r2SCAN+rVV10 gives Fm-3m Au(111) on F-43m CdSe(110) (remark: this method failed a lab check: work of separation) a work per unit area to separate the interface into two free surfaces of 0.862 J m-2. HSE06 + SOC gives the InP0.1875Sb0.8125–InSb heterointerface, coherently strained to (110)-oriented InP0.25Sb0.75 a band offset CBM(InSb) − CBM(InP0.1875Sb0.8125) of 0.238 eV and a calculated E_g(InP0.1875Sb0.8125) of 0.141 eV. r2SCAN+rVV10 gives cubic HfIr3(100)/cubic ZrIr3(100), coincidence cell 2 a work per unit area to separate the interface into two free surfaces of 7.19 J m-2, a shortest nearest-neighbour distance across the interface of 2.77 angstrom and a ΔΦ (HfIr3 relative to ZrIr3) of -0.279 eV. r2SCAN+rVV10 predicts that cubic Pd(111)/rhombohedral ZrCl2(0001) has a shortest nearest-neighbour distance across the interface of 2.75 angstrom and an interface dipole barrier of 1.12 eV. r2SCAN with HSE06 band edges predicts that HfPd on an a-ZrO2 substrate (remark: a learned potential made the glass; doubtful) has a hole Schottky barrier of 4.13 eV. r2SCAN+rVV10 gives orthorhombic IrGe(001)/cubic Cu(100) a work per unit area to separate the interface into two free surfaces of 2.79 J m-2, a shortest nearest-neighbour distance across the interface of 2.25 angstrom and a ΔΦ (IrGe relative to Cu) of 0.0587 eV. r2SCAN+rVV10 with HSE06 band edges gives P-4m2 Ga2AsP(100) [zincblende (110)] on F-43m AlAs(110) a band offset VBM(Ga2AsP) − VBM(AlAs) of 0.414 eV and a band offset CBM(Ga2AsP) − CBM(AlAs) of 0.194 eV. r2SCAN+rVV10 with HSE06 band edges predicts that orthorhombic BaCeO3(001) on top of tetragonal InGaSb2(100) [zincblende (110)], coincidence cell 3 has a band offset VBM(BaCeO3) − VBM(InGaSb2) of -3.14 eV and a band offset CBM(BaCeO3) − CBM(InGaSb2) of 0.642 eV. HSE06 + SOC gives the Al0.1875Ga0.8125N–Al0.8125Ga0.1875N heterointerface, coherently strained to (10−10)-oriented Al0.1875Ga0.8125N (remark: this method failed a lab check: barrier for holes) a band offset VBM(Al0.1875Ga0.8125N) − VBM(Al0.8125Ga0.1875N) of 0.419 eV. a dielectric-dependent hybrid + SOC gives the β-Al0.75In0.25GaO3–β-Ga2O3 heterointerface, coherently strained to (−201)-oriented β-Al0.25In0.25Ga1.5O3 a band offset CBM(β-Ga2O3) − CBM(β-Al0.75In0.25GaO3) of -0.536 eV, a calculated E_g(β-Al0.75In0.25GaO3) of 5.39 eV and a calculated E_g(β-Ga2O3) of 4.89 eV. r2SCAN+rVV10 predicts that Fm-3m PbSe(110) on Pnma ScAlO3(001) has a work per unit area to separate the interface into two free surfaces of 0.631 J m-2, a shortest nearest-neighbour distance across the interface of 2.54 angstrom and an interface dipole barrier of -0.329 eV. r2SCAN+rVV10 gives TaN(10-10) [P-62m]/hexagonal Cr2AlC(0001) a work per unit area to separate the interface into two free surfaces of 4.57 J m-2, a shortest nearest-neighbour distance across the interface of 1.89 angstrom and a ΔΦ (TaN relative to Cr2AlC) of -0.0958 eV. r2SCAN+rVV10 with HSE06 band edges gives a HfSeS/MoO3 van der Waals heterostructure (remark: unreliable, as it has next to no gap) a band offset CBM(HfSeS) − CBM(MoO3) of 0.827 eV. r2SCAN+rVV10 with HSE06 band edges predicts that Fm-3m CaSe(100) on P63/mmc Na3As(0001) has a band offset VBM(CaSe) − VBM(Na3As) of -1.26 eV and a band offset CBM(CaSe) − CBM(Na3As) of 0.871 eV. r2SCAN+rVV10 predicts that monoclinic NbAs2(001)/hexagonal ZnO(10-10) (remark: this method failed a lab check: work of separation) has a work per unit area to separate the interface into two free surfaces of 1.89 J m-2. r2SCAN+rVV10 with HSE06 band edges gives hexagonal NbSi2(10-10) deposited on orthorhombic KNbO3(010) (remark: this method failed a lab check: a barrier's change between two metals on one substrate) an electron Schottky barrier of -0.193 eV and a hole Schottky barrier of 3.48 eV. r2SCAN+rVV10 predicts that Pnma PrScO3(100) on P4mm BaTiO3(110) has a work per unit area to separate the interface into two free surfaces of 2.86 J m-2, a shortest nearest-neighbour distance across the interface of 1.97 angstrom and an interface dipole barrier of -0.0205 eV. r2SCAN+rVV10 with HSE06 band edges predicts that the TiS2/monolayer SnS contact (remark: this method failed a lab check: a barrier's change between two contacts, against spectra) has an electron Schottky barrier of 1.91 eV and a hole Schottky barrier of 0.230 eV. r2SCAN+rVV10 with HSE06 band edges gives MoSTe on HfNBr (remark: this method failed a lab check: barrier for holes) a band offset VBM(HfNBr) − VBM(MoSTe) of -2.29 eV. r2SCAN+rVV10 gives hexagonal WN(0001)/tetragonal Zr3GeO8(101) (remark: this method failed a lab check: work of separation) a work per unit area to separate the interface into two free surfaces of 2.53 J m-2. r2SCAN+rVV10 gives Fm-3m Ag(100) on Pbcn FeAl3Si2(001) a work per unit area to separate the interface into two free surfaces of 2.32 J m-2, a shortest nearest-neighbour distance across the interface of 2.48 angstrom and a ΔΦ (Ag relative to FeAl3Si2) of -0.416 eV. r²SCAN gives InPO4 (No. 180) an ε_misfit on Si(111) (best match with symmetry retained) of 19.3 %, a minimal coincident interface area (MCIA) with Si(111) at 2% tolerance of 244 Å², an in-plane strain for the best simple symmetry-conserving match to the silicon (111) substrate of 21.0 % and an ε_misfit on Si(111) (best simple lattice match) of 21.0 %. r2SCAN+rVV10 with HSE06 band edges gives F-43m ZnS(110) on P-3m1 CaI2(0001) a band offset VBM(ZnS) − VBM(CaI2) of 0.325 eV and a band offset CBM(ZnS) − CBM(CaI2) of -0.550 eV. r2SCAN+rVV10 with HSE06 band edges predicts that Fd-3m Si(110) on Cmce LaOS(201) has a band offset VBM(Si) − VBM(LaOS) of 0.178 eV and a band offset CBM(Si) − CBM(LaOS) of -1.22 eV. r2SCAN+rVV10 with HSE06 band edges predicts that Ru(0001) in contact with SnO2-terminated BaSnO3(001) (cubic perovskite structure) has an electron Schottky barrier of -0.113 eV. r2SCAN+rVV10 predicts that cubic AgCl(100)/hexagonal SrP(10-10) has a work per unit area to separate the interface into two free surfaces of 1.59 J m-2, a shortest nearest-neighbour distance across the interface of 2.42 angstrom and an interface dipole barrier of 2.21 eV. HSE06 + SOC predicts that the GaSb–In0.25Ga0.75Sb heterointerface, coherently strained to (001)-oriented In0.25Ga0.75Sb has a band offset CBM(In0.25Ga0.75Sb) − CBM(GaSb) of -0.0867 eV, a band offset VBM(GaSb) − VBM(In0.25Ga0.75Sb) of 0.0467 eV, a calculated E_g(GaSb) of 0.360 eV and a calculated E_g(In0.25Ga0.75Sb) of 0.320 eV. r2SCAN+rVV10 predicts that Ga(010) in contact with YVO4(100) (zircon structure) has an interlayer distance at the interface of 1.73 angstrom. r2SCAN+rVV10 gives hexagonal TaB2(10-11)/cubic Al(110), coincidence cell 3 a work per unit area to separate the interface into two free surfaces of 2.15 J m-2, a shortest nearest-neighbour distance across the interface of 2.14 angstrom and a ΔΦ (TaB2 relative to Al) of 0.248 eV. r2SCAN+rVV10 with HSE06 band edges predicts that tetragonal TlSe(100) on top of tetragonal Ba2ZnN2(110) has a band offset VBM(TlSe) − VBM(Ba2ZnN2) of -0.0944 eV and a band offset CBM(TlSe) − CBM(Ba2ZnN2) of -0.756 eV. r2SCAN+rVV10 gives TiSi2(010) [Cmcm]/cubic Mo3Ge(100) a work per unit area to separate the interface into two free surfaces of 4.31 J m-2, a shortest nearest-neighbour distance across the interface of 2.46 angstrom and a ΔΦ (TiSi2 relative to Mo3Ge) of 0.133 eV. r2SCAN+rVV10 with HSE06 band edges gives cubic KBr(100) on top of cubic NaF(100) a band offset VBM(KBr) − VBM(NaF) of 2.03 eV and a band offset CBM(KBr) − CBM(NaF) of -1.29 eV.